Calculated properties

Q: What does DFT-PBEsol give for a PuK₂Cl₆(001) slab [C2/m] (film 12.0 angstroms in thickness)?
A: The net moment is 0.44 μB/atom.

Q: What does DFT-r2SCAN give for Sn₄Pd₁₁Ta [Ama2] (far configuration)?
A: The computed gap between filled and empty levels is 0.000 eV.